First-principles data

A struck O lattice atom in InGaZnO4 (layered, Ga/Zn-ordered structure, axes b < a < c, bonded to 3 In and 1 Zn, 182-atom cell at 0 K, kicked along [-0.12 -1 0.98], 48° from pointing at a bonded neighbour, on a line that passes 0.6 Å from the Ga atom 4.5 Å ahead, one trajectory after a recoil of 15.7 eV) was studied in r2SCAN molecular dynamics, where its final number of gallium vacancies (V_Ga) equals 0.00, its final number of indium vacancies (V_In) equals 0.00, its final number of oxygen vacancies (V_O) equals 1, its final number of zinc vacancies (V_Zn) equals 0.00, its number of surviving interstitials, off-site atoms and antisites equals 1 and its like-atom replacement count equals 0.00.